First-principles data

r²SCAN+U predicts that hexagonal FeKGeO₄ (#173) has a density of 3.35 g/cm³.